{"formula": "free-electron attachment to vapor-phase CH3CCl3 releasing one hydrogen atom and leaving CCl3CH2⁻ as a loosely bound adduct of its fragments", "case": "parent molecule: 1,1,1-trichloroethane", "xc": "B2GP-PLYP-D3(BJ)//ωB97X-D3(BJ)", "remark": "not checked against measurements", "thermochemical threshold energy at 0 K [eV]": 0.85}
{"formula": "reaction SiHBrI(g) + e⁻ → SiBrI⁻(g) + H(g)", "xc": "r2SCAN-D4//ωB97X-D3(BJ)", "remark": "not checked against measurements", "thermochemical threshold energy at 0 K [eV]": 0.49}
{"formula": "dissociative electron attachment to gas-phase RhCl3 yielding Cl⁻ and RhCl2", "xc": "B2GP-PLYP-D3(BJ)//ωB97X-D3(BJ)", "remark": "not checked against measurements; a ground state's spin is unsure", "thermochemical threshold energy at 0 K [eV]": -1.27}
{"formula": "dissociative electron attachment to gas-phase BClBr2 yielding Br⁻ and BClBr", "xc": "PBE0-D3(BJ)//ωB97X-D3(BJ)", "remark": "not checked against measurements", "thermochemical threshold energy at 0 K [eV]": 0.95}
{"formula": "the gas-phase dissociative ionization e⁻ + ZnMe(GeH3) → ZnMe + GeH3⁺ + 2 e⁻", "xc": "PBE0-D3(BJ)//ωB97X-D3(BJ)", "remark": "not checked against measurements", "thermochemical threshold energy at 0 K [eV]": 10.86}
{"formula": "the gas-phase dissociative electron attachment e⁻ + InH2(NMe3) → InH(NMe3) + H⁻", "xc": "CCSD(T)//ωB97X-D3(BJ)", "remark": "not checked against measurements", "thermochemical threshold energy at 0 K [eV]": 0.92}
{"formula": "dissociative electron attachment to gas-phase SbF2Cl yielding F⁻ and SbFCl", "xc": "ωB97M-V//ωB97X-D3(BJ)", "remark": "not checked against measurements", "thermochemical threshold energy at 0 K [eV]": 1.43}
{"formula": "reaction WF2(OH)(g) + e⁻ → WF2⁻(g) + OH(g)", "xc": "PBE0-D3(BJ)//ωB97X-D3(BJ)", "remark": "not checked against measurements; a ground state's spin is unsure", "thermochemical threshold energy at 0 K [eV]": 3.45}
{"formula": "gas-phase dissociative ionization e⁻ + Fe(dmbd)(CO)2 → Fe(dmbd)(CO) + CO⁺ + 2 e⁻", "case": "dmbd: 2,3-dimethylbutadiene", "xc": "PBE0-D3(BJ)//ωB97X-D3(BJ)", "remark": "not checked against measurements; a ground state's spin is unsure", "thermochemical threshold energy at 0 K [eV]": 15.26}
{"formula": "gas-phase dissociative electron attachment e⁻ + Zr(MeCp)2 → Zr(MeCp)⁻ + MeCp", "xc": "ωB97M-V//ωB97X-D3(BJ)", "remark": "not checked against measurements; spin-contaminated", "thermochemical threshold energy at 0 K [eV]": 4.23}
{"formula": "formation of the SOF⁺/F⁻ ion pair in electron collisions with free SOF2 molecules", "xc": "B2GP-PLYP-D3(BJ)//ωB97X-D3(BJ)", "remark": "not checked against measurements", "thermochemical threshold energy at 0 K [eV]": 10.33}
{"formula": "dissociative attachment (e + PdI → Pd + I⁻, gas phase)", "xc": "B2GP-PLYP-D3(BJ)//ωB97X-D3(BJ)", "remark": "not checked against measurements; includes a large, rough spin-orbit shift", "thermochemical threshold energy at 0 K [eV]": -0.93}
{"formula": "reaction SOCl(g) + e⁻ → SO⁻(g) + Cl(g)", "xc": "B2GP-PLYP-D3(BJ)//ωB97X-D3(BJ)", "remark": "not checked against measurements", "thermochemical threshold energy at 0 K [eV]": 1.19}
{"formula": "reaction SnCl2I2(g) + e⁻ → SnClI2⁻(g) + Cl(g)", "xc": "PBE0-D3(BJ)//ωB97X-D3(BJ)", "remark": "not checked against measurements", "thermochemical threshold energy at 0 K [eV]": -0.49}
{"formula": "gas-phase dissociative ionization e⁻ + PH2Et → PHEt⁺ (rearranged) + H + 2 e⁻", "xc": "B2GP-PLYP-D3(BJ)//ωB97X-D3(BJ)", "remark": "not checked against measurements", "thermochemical threshold energy at 0 K [eV]": 11.32}
{"formula": "formation of the SiHBrI⁺/F⁻ ion pair in electron collisions with free SiHFBrI molecules", "xc": "B2GP-PLYP-D3(BJ)//ωB97X-D3(BJ)", "remark": "not checked against measurements", "thermochemical threshold energy at 0 K [eV]": 10.42}
{"formula": "the gas-phase ion-pair formation e⁻ + InOBr → InO⁺ (as loosely held pieces) + Br⁻ + e⁻", "xc": "ωB97M-V//ωB97X-D3(BJ)", "remark": "not checked against measurements", "thermochemical threshold energy at 0 K [eV]": 8.22}
{"formula": "dissociative electron attachment to gas-phase Si2H5Cl yielding H⁻ and SiH3SiHCl", "case": "parent molecule: chlorodisilane", "xc": "CCSD(T)//ωB97X-D3(BJ)", "remark": "not checked against measurements", "thermochemical threshold energy at 0 K [eV]": 3.05}
{"formula": "gas-phase dissociative electron attachment e⁻ + GeMe3(OCH2CF3) → GeMe2(OCH2CF3)⁻ + CH3", "xc": "B2GP-PLYP-D3(BJ)//ωB97X-D3(BJ)", "remark": "not checked against measurements", "thermochemical threshold energy at 0 K [eV]": 1.49}
{"formula": "dissociative electron attachment to gas-phase FeF2(CO) yielding F⁻ and FeF(CO)", "xc": "PBE0-D3(BJ)//ωB97X-D3(BJ)", "remark": "not checked against measurements", "thermochemical threshold energy at 0 K [eV]": 1.46}
{"formula": "appearance of H⁺ from gaseous RuH2(CO) under electron impact (co-products: RuH(CO) + 2 e⁻)", "xc": "ωB97M-V//ωB97X-D3(BJ)", "remark": "not checked against measurements", "thermochemical threshold energy at 0 K [eV]": 16.30}
{"formula": "reaction HCN(g) + e⁻ → CN⁻(g) + H(g)", "case": "parent molecule: hydrogen cyanide", "xc": "B2GP-PLYP-D3(BJ)//ωB97X-D3(BJ)", "remark": "not checked against measurements", "thermochemical threshold energy at 0 K [eV]": 1.51}
{"formula": "gas-phase electron-impact dissociative ionization IrH + e⁻ → Ir⁺ + H + 2e⁻", "xc": "B2GP-PLYP-D3(BJ)//ωB97X-D3(BJ)", "remark": "not checked against measurements; includes a large, rough spin-orbit shift; a ground state's spin is unsure", "thermochemical threshold energy at 0 K [eV]": 11.76}
{"formula": "gas-phase dissociative ionization e⁻ + Te(NMe2)(OH) → Te(OH)⁺ + NMe2 + 2 e⁻", "xc": "B2GP-PLYP-D3(BJ)//ωB97X-D3(BJ)", "remark": "not checked against measurements", "thermochemical threshold energy at 0 K [eV]": 10.54}